When heavily doped Ge (Fd-3m) with As substituting for 0.463% of the host atoms (2.0×10²⁰ cm⁻³) (neutral dopants in a periodic supercell, undoped r2SCAN lattice parameters, without SOC, CBM taken at L) is calculated with LAK on r2SCAN geometries (remark: not checked against measurements), the shift on doping of the lowest level into which the conduction band edge splits is -0.112 eV, the spectral weight of the lowest level into which the conduction band edge splits is 23 %, the shift on doping of the second-lowest level into which the conduction band edge splits is -0.017 eV and the spectral weight of the second-lowest level into which the conduction band edge splits is 75 %.

When GaAs:C (F-43m, N_C = 8.1×10²⁰ cm⁻³, 3.7% of Ga sites) (neutral dopants in a periodic supercell, undoped r2SCAN lattice parameters, without SOC) is calculated with HSE06 on r2SCAN geometries (remark: not checked against measurements; its carriers are neither clearly free nor bound; the conduction band edge is ill-defined), the shift on doping of the lowest level into which the conduction band edge splits is -1.191 eV, the spectral weight of the lowest level into which the conduction band edge splits is 24 %, the shift on doping of the second-lowest level into which the conduction band edge splits is 0.168 eV and the spectral weight of the second-lowest level into which the conduction band edge splits is 71 %.

We ran LAK on r2SCAN geometries on F-43m 3C-SiC with In impurities filling 6.25% of the C sites (N_In = 3.0×10²¹ cm⁻³) (neutral dopants in a periodic supercell, undoped r2SCAN lattice parameters, without SOC) (remark: not checked against measurements; the conduction band edge is ill-defined) and found that its shift on doping of the lowest level into which the conduction band edge splits is -0.820 eV, its spectral weight of the lowest level into which the conduction band edge splits is 26 %, its shift on doping of the second-lowest level into which the conduction band edge splits is 0.323 eV and its spectral weight of the second-lowest level into which the conduction band edge splits is 63 %.

We ran LAK on r2SCAN geometries on SiGe:N (F-43m, N_N = 2.2×10²⁰ cm⁻³, 0.926% of Si sites) (ordered alloy, neutral dopants in a periodic supercell, undoped r2SCAN lattice parameters, without SOC) (remark: not checked against measurements) and found that its shift on doping of the lowest level into which the conduction band edge splits (minority spin) is 0.000 eV, its spectral weight of the lowest level into which the conduction band edge splits (minority spin) is 49 %, its shift on doping of the second-lowest level into which the conduction band edge splits (minority spin) is 0.044 eV and its spectral weight of the second-lowest level into which the conduction band edge splits (minority spin) is 44 %.

When F-43m 3C-SiC with N impurities filling 3.12% of the Si sites (N_N = 1.5×10²¹ cm⁻³) (neutral dopants in a periodic supercell, lattice constants fixed at the undoped r2SCAN values, 3m site symmetry, without SOC) is calculated with LAK on r2SCAN geometries (remark: not checked against measurements), the shift on doping of the lowest level into which the conduction band edge splits (minority spin) is -0.089 eV, the spectral weight of the lowest level into which the conduction band edge splits (minority spin) is 21 %, the shift on doping of the second-lowest level into which the conduction band edge splits (minority spin) is 0.147 eV, the spectral weight of the second-lowest level into which the conduction band edge splits (minority spin) is 65 %, the shift on doping of the third-lowest level into which the conduction band edge splits (minority spin) is 0.349 eV and the spectral weight of the third-lowest level into which the conduction band edge splits (minority spin) is 9 %.

We ran TASK on r2SCAN geometries on heavily Te-doped 4H-SiC (P6_3mc) with 2.78% substitution on the Si sublattice (1.3×10²¹ cm⁻³) (ordered neutral k-site dopants, 4 C neighbors, undoped-host lattice (r2SCAN), site sym. m, w/o SOC) (remark: not checked against measurements; another form is close in energy, and other methods may prefer it; the conduction band edge is ill-defined) and found that its shift on doping of the lowest level into which the conduction band edge splits is -1.008 eV, its spectral weight of the lowest level into which the conduction band edge splits is 35 %, its shift on doping of the second-lowest level into which the conduction band edge splits is 0.239 eV and its spectral weight of the second-lowest level into which the conduction band edge splits is 53 %.

When R3m-phase InGaZnO₄ doped on the In site at Nb/(Nb + In) = 11.1 at.% (1.4×10²¹ Nb atoms/cm³) (Ga and Zn ordered into separate layers, periodic C_1h impurity centers in the neutral charge state, lattice vectors from r2SCAN before doping, SOC off) is calculated with HSE06 on r2SCAN geometries (remark: not checked against measurements; another form is close in energy, and other methods may prefer it), the shift on doping of the lowest level into which the conduction band edge splits (majority spin) is -0.516 eV, the spectral weight of the lowest level into which the conduction band edge splits (majority spin) is 12 %, the shift on doping of the second-lowest level into which the conduction band edge splits (majority spin) is -0.012 eV and the spectral weight of the second-lowest level into which the conduction band edge splits (majority spin) is 86 %.

When SiGe:C (F-43m, N_C = 7.3×10²⁰ cm⁻³, 3.12% of Ge sites) (ordered alloy, neutral dopants in a periodic supercell, undoped r2SCAN lattice parameters, without SOC) is calculated with TASK on r2SCAN geometries (remark: not checked against measurements), the shift on doping of the lowest level into which the conduction band edge splits is -0.063 eV, the spectral weight of the lowest level into which the conduction band edge splits is 81 %, the shift on doping of the second-lowest level into which the conduction band edge splits is 0.101 eV and the spectral weight of the second-lowest level into which the conduction band edge splits is 12 %.

We ran DFT-r2SCAN on heavily Sb-doped 4H-SiC (P6_3mc) with 2.08% substitution on the C sublattice (1.0×10²¹ cm⁻³) (neutral dopant in a periodic supercell, hexagonal site with 4 Si neighbors, undoped r2SCAN lattice parameters, 3m site symmetry, without SOC) (remark: not checked against measurements; another form is close in energy, and other methods may prefer it) and found that its shift on doping of the lowest level into which the conduction band edge splits is -0.470 eV, its spectral weight of the lowest level into which the conduction band edge splits is 23 %, its shift on doping of the second-lowest level into which the conduction band edge splits is -0.078 eV, its spectral weight of the second-lowest level into which the conduction band edge splits is 8 %, its shift on doping of the third-lowest level into which the conduction band edge splits is 0.011 eV and its spectral weight of the third-lowest level into which the conduction band edge splits is 64 %.

We ran HSE06 on r2SCAN geometries on F-43m 3C-SiC with In impurities filling 3.12% of the C sites (N_In = 1.5×10²¹ cm⁻³) (neutral dopants in a periodic supercell, undoped r2SCAN lattice parameters, without SOC) (remark: not checked against measurements) and found that its shift on doping of the lowest level into which the conduction band edge splits (minority spin) is -0.247 eV, its spectral weight of the lowest level into which the conduction band edge splits (minority spin) is 29 %, its shift on doping of the second-lowest level into which the conduction band edge splits (minority spin) is 0.179 eV and its spectral weight of the second-lowest level into which the conduction band edge splits (minority spin) is 64 %.

When 3C-SiC (F-43m) with Sb on 3.12% of the C sites (1.5×10²¹ cm⁻³) (periodic array of neutral dopants, at the undoped r2SCAN lattice, no spin-orbit coupling) is calculated with LAK on r2SCAN geometries (remark: not checked against measurements), the shift on doping of the lowest level into which the conduction band edge splits is -0.666 eV, the spectral weight of the lowest level into which the conduction band edge splits is 31 %, the shift on doping of the second-lowest level into which the conduction band edge splits is 0.052 eV and the spectral weight of the second-lowest level into which the conduction band edge splits is 66 %.

When InAs (F-43m) at 6.25% Ge occupancy of the In site (1.1×10²¹ Ge atoms per cm³) (ordered neutral dopants, r2SCAN+rVV10 lattice parameters of the pristine host, spin-orbit coupling neglected) is calculated with HSE06 on r2SCAN geometries (remark: not checked against measurements), the shift on doping of the lowest level into which the conduction band edge splits is -0.295 eV, the spectral weight of the lowest level into which the conduction band edge splits is 90 %, the shift on doping of the second-lowest level into which the conduction band edge splits is 1.598 eV and the spectral weight of the second-lowest level into which the conduction band edge splits is 8 %.